DFT results

MgYPdRh (space group F-43m), on the lattice of MgYPdAg / LDA / DOS within ~0.2 eV of EF: 0.493 states/eV per atom / average vF: 4.732 10⁵ m/s